| Compound | Symmetry | System | Method | Remark | Result |
|---|---|---|---|---|---|
| rhombohedral indium(III) oxide | - | - | r2SCAN meta-GGA | - | slope of the VB edge energy vs. temperature at room temperature in a fixed cell 0.34 meV/K; zero-point renormalization of the valence band maximum at fixed lattice parameters 228 meV; valence band edge shift at room temperature (fixed lattice) 285 meV |
| Gd<sub>2</sub>SnS<sub>5</sub> | Pbam, no. 55 | 300 K | r2SCAN meta-GGA | - | wavenumber below which modes carry 50% of the heat in a polycrystal with 100 nm grains 73 cm^-1; wavenumber below which modes carry 90% of the heat in a polycrystal with 100 nm grains 192 cm^-1 |
| ZnO | F-43m | Zn 2p3/2 core level | HSE06 hybrid DFT | - | E<sub>B</sub> referred to the valence-band maximum (VBM) 1016.51 eV |
| strontium hexafluoroarsenate | I-42d, no. 122 | - | r2SCAN meta-GGA | without LO-TO splitting | highest-frequency Γ mode without LO–TO splitting 752 cm^-1 |
| cubic cerium dioxide | - | 600 K | r2SCAN meta-GGA | - | median mean free path Λ of thermal energy carriers 3.7 nm; median speed of heat-carrying phonons 3.8 km s⁻¹; median relaxation time of heat-carrying phonons 1.4 ps |
| Na<sub>2</sub>MnTe<sub>2</sub> | Ibam, no. 72 | - | r2SCAN+rVV10 | - | Na RMS displacement per axis at 298 K 0.177 Å; Mn RMS displacement per axis at 298 K 0.132 Å; Te RMS displacement per axis at 298 K 0.142 Å |
| monoclinic cesium bisulfate | - | - | r2SCAN meta-GGA | - | highest LO frequency of the IR-active modes 3038 cm^-1 |
| PbFCl-type bismuth oxide bromide | - | - | r2SCAN+rVV10 | - | root-mean-square displacement of bismuth along the c axis at 298 K 0.102 Å; rms thermal displacement of Bi atoms normal to the c axis at 298 K 0.089 Å; root-mean-square displacement of oxygen along the c axis at 298 K 0.104 Å; rms thermal displacement of O atoms normal to the c axis at 298 K 0.083 Å; root-mean-square displacement of bromine along the c axis at 298 K 0.109 Å; rms thermal displacement of Br atoms normal to the c axis at 298 K 0.109 Å |